Zr2Ti2PdAu in I-4m2
functional: HSE06
formation enthalpy: -0.43 eV per atom

Cs3Ag2Cl3IBr in I-4m2
functional: r²SCAN
formation enthalpy: -1.50 eV per atom

La4AgAl in P4/mmm
functional: r2SCAN+SOC
formation enthalpy: -0.19 eV per atom

YScCTe in P6_3mc
functional: PET-OMAD-S (machine-learned potential)
formation enthalpy: -0.93 eV per atom

Na2TlNbO4 in I-42m
functional: r²SCAN
remark: doubtful: it includes the strain energy of another functional's geometry
formation enthalpy: -2.20 eV per atom

Hf4TiN5 in I4/m
functional: PBEsol
formation enthalpy: -1.87 eV per atom

In6AlN7 in R3m
functional: PBEsol
formation enthalpy: -0.14 eV per atom

Ba2PtPd in P2_1/m
functional: LDA
remark: doubtful: it includes the strain energy of another functional's geometry
formation enthalpy: -0.56 eV per atom

Zr8MoWGe6 in I-42m
functional: LDA
remark: doubtful: it includes the strain energy of another functional's geometry
formation enthalpy: -0.75 eV per atom

Sn3PtS8 in P2/m
functional: SevenNet-l3i5+D3(BJ) (machine-learned potential)
formation enthalpy: -0.51 eV per atom

wadsleyite-type Zn2SiO4
functional: r2SCAN+rVV10
formation enthalpy: -2.23 eV per atom
experiment: Zn2SiO4 (R-3): formation enthalpy = -391.3 kcal/mol (298 K)

Tl2HgSnTe4 in I-42m
functional: HSE06
formation enthalpy: -0.31 eV per atom

Ba2Mg4Te5S in C2
functional: mBEEF
remark: doubtful: it includes the strain energy of another functional's geometry
formation enthalpy: -1.34 eV per atom

Hf8FeCoZn2 in I4/mmm
functional: LDA
remark: doubtful: it includes the strain energy of another functional's geometry
formation enthalpy: -0.20 eV per atom

Hf3Zr3CoIn2 in P-62m
functional: rSCAN
remark: doubtful: it includes the strain energy of another functional's geometry
formation enthalpy: -0.26 eV per atom

In3GaAl6As6Sb4 in C2
functional: PET-OMat-S+D3(BJ) (machine-learned potential)
formation enthalpy: -0.17 eV per atom